Simulation summary

formula	functional	result
a Σ9(114) grain boundary in Mo with S for its roomy atom	r²SCAN (VASP, on a learned potential's structure, coarse mesh)	per-defect segregation energy -1.58 eV; boundary energy γ 0.92 J/m²
Cu Σ5(310) grain boundary with S at interstitial site 1	r2SCAN meta-GGA	per-defect segregation energy -0.73 eV; boundary energy γ 0.39 J/m²; excess free volume 0.894 Å; area-specific resistance (ASR) 0.917 fΩ m²
a (11-23) grain boundary in Ru with its roomy atom taken out and O for its tight atom	r2SCAN meta-GGA	per-defect segregation energy -1.26 eV; boundary energy γ 2.03 J/m²; excess free volume 0.781 Å
a (10-13) grain boundary in Ru with C in hole 1 and O in hole 2	LDA (VASP, on a learned potential's structure, mesh ang: 32)	per-defect segregation energy -0.87 eV
Σ13(134) grain boundary in Mo with vacancies at both the loose site and the tight site	LDA (VASP, on a learned potential's structure, mesh ang: 32)	per-defect segregation energy -2.60 eV; boundary energy γ 2.355 J/m²
(11-22) grain boundary in ruthenium with interstitial carbon at both site 2 and site 3	r²SCAN (our DFT code, on a learned potential's structure, mesh ang: 32)	per-defect segregation energy -0.9 eV; boundary energy γ -0.42 J/m²